| formula | space group | system | theory | remark | result |
|---|---|---|---|---|---|
| CoAu | P4/nmm, no. 129 | - | PBEsol | - | lowest optical phonon frequency at Γ (imaginary shown as negative) 64.39 cm⁻¹ |
| ZnAlBO4 | I-4 | - | DD-r2SCANH | - | theoretical bandgap energy 8.1 eV |
| Sb2Te5 | Fdd2, no. 43 | - | rev-vdW-DF2 | doubtful: it includes the strain energy of another functional's geometry | heat of formation 0.1 eV per atom |
| Cs2CaCd2Se4 | C2/m, no. 12 | - | r2SCAN+D3(BJ)-ATM | without LO-TO splitting | highest-frequency Γ mode without LO–TO splitting 218 cm⁻¹ |
| RhCu2 | Fd-3m, no. 227 | - | MS2 | - | net magnetization 0.2 μ_B/atom |
| AlW2Mo5 | I4/mmm | - | PBEsol | - | C33 368.0 GPa; C44 112.9 GPa; Poisson's ratio ν_H in the Hill approximation 0.314; polycrystalline longitudinal elastic wave velocity v_l 5.862 km/s; polycrystalline shear wave velocity 3.050 km/s; θ_D^el 409.3 K |
| Na2SrPbI6 | R3, no. 146 | - | PBEsol | - | lowest optical phonon frequency at Γ (imaginary shown as negative) 28.29 cm⁻¹; average high-frequency dielectric constant 4.230; zero-frequency electronic refractive index (directional average) 2.057; linear birefringence (e-ray index minus o-ray index) 0.007 |
| ordered Al0.25In0.75N | Pm-3m, no. 221 | - | PBEsol | without LO-TO splitting | highest-frequency Γ mode without LO–TO splitting 540 cm⁻¹ |
| Hf2Zr3VN6 | P-62m | - | SevenNet-l3i5 (machine-learned potential) | - | lowest optical phonon frequency at Γ (imaginary shown as negative) -45.36 cm⁻¹ |
| CuAl3Ga2O8 | Imm2, no. 44 | - | HSE06 | - | volume 10 A^3/atom |
| Co3Ge | Pm-3m, no. 221 | - | PBEsol | - | lowest optical phonon frequency at Γ (imaginary shown as negative) 165.9 cm⁻¹ |
| TaTiMoP3 | R3 | - | r2SCAN+SOC | - | heat of formation -1.0 eV per atom |
| Ti4C2GeAl | P-6m2, no. 187 | - | SevenNet-l3i5 (machine-learned potential) | without LO-TO splitting | highest-frequency Γ mode without LO–TO splitting 564 cm⁻¹ |
| PbLa2SnO6 | R3, no. 146 | - | PBEsol | - | θ_D^el 289.1 K |
| RaSrSTe | R3m | +2% uniaxial strain along [0001] | r²SCAN | - | volume 37 A^3/atom |
| La2NbAsO8 | I-4m2 | - | HISS | - | theoretical bandgap energy 7.0 eV |